Calculated properties

crystal; system; method; remark; relative energy at path length s = 0.58 Å (initial state taken as zero) [meV per 4-atom cell]; relative energy at path length s = 0.67 Å (initial state taken as zero) [meV per 4-atom cell]; relative energy at path length s = 0.74 Å (initial state taken as zero) [meV per 4-atom cell]
an SnS-type monolayer of PbSnS2 (Sn and S above, Pb and S below); uniform polarization reversal at fixed lattice, s is the path length over all atoms; r2SCAN+rVV10; not checked against measurements; 13.2; 3.6; 0.0